Task: estimate the HSE06 result for the (11-20) facet of hexagonal USi2 (8.0 Å film) (remark: doubtful: the cells may be in different spin or electronic states, so their differences needn't come from the stated change).
Answer: density of electronic states g(E) within roughly 0.2 eV on either side of the Fermi level 0.445 states/eV per atom, spin polarization around the Fermi energy -20.74 % and maximum local spin moment 2.188 μB

Task: estimate the r2SCAN+SOC result for the (100) facet of La1 Mg1 Pd2 Zn1 [I-4m2] (8.0 Å film) (remark: doubtful: it includes the strain energy of another functional's geometry).
Answer: surface energy γ 1.1 J/m2

Q: What does r²SCAN give for Cu2 O2 S1 Sb2 Se1 [P4mm]?
A: The direction-averaged hole mass m_h (harmonic mean) is 0.410 m₀.

Q: What does optB88-vdW give for the (110) facet of Au1 Zn2 Zr1 [Fm-3m] (9.0 Å film)?
A: The vacuum work function is 4.5 eV.

Task: estimate the r²SCAN result for the (010) facet of Ba3 O6 Tc1 [C2/m] (9.0 Å film).
Answer: vacuum work function 2.9 eV

Task: estimate the HSE06 result for Ge-site As in Ge1 Ni2 [P63/mmc] (1 in 12) (remark: doubtful: it includes the strain energy of another functional's geometry).
Answer: ΔE_sub 0.2 eV

Q: What does HSE06+D3(BJ) give for Nb8 S1 Se3 [I4mm]?
A: The density of electronic states g(E) within roughly 0.4 eV on either side of the Fermi level is 0.397 states/eV per atom and the Nb2Se–Nb2S mixing energy (P4/nmm endmembers as reference) is 4.556 meV atom⁻¹.

Q: What does r2SCAN+rVV10 give for the (10-10) surface of NaLuO2 [R-3m] (5.7 Å film) (remark: doubtful: the gap is so narrow that the bands may be crossed or inverted)?
A: The computed band gap is 0.1 eV.

Task: estimate the vdW-DF result for the (10-10) surface of In2GaN3 [P-3m1] (5.5 Å film) (remark: doubtful: it includes the strain energy of another functional's geometry).
Answer: surface energy γ 1.7 J/m2

Q: What does EAM (force field) give for Ag1 Al4 Co2 Cu1 [C222] (remark: doubtful: it relaxed to a cell whose proportions differ from the given one's by over 8%)?
A: The Hill-averaged shear modulus G_H is 42.76 GPa, the Young's modulus (Voigt–Reuss–Hill average) is 114.4 GPa, the highest Gamma-point phonon wavenumber of the calculated cell is 319.6 cm^-1, the CoCuAl2–CoAgAl2 mixing energy (Cmme endmembers as reference) is 5.317 meV atom⁻¹, the Poisson's ratio (Voigt–Reuss–Hill average) is 0.338 and the polycrystalline longitudinal sound velocity is 5.610 km/s.

Q: What does MGGAC give for a sheet of AgHS [Aem2] (4 layers)?
A: The CBM depth below vacuum is 3.6 eV.

Task: estimate the rVV10 result for a two-dimensional structure of Ca1 Cl6 Mn1 [C2] (1 layer).
Answer: enthalpy of formation -1.6 eV/atom